First-principles data

[DFT-PBEsol] IrPbF6 (R-3): total magnetic moment per atom = 0.12 μB/atom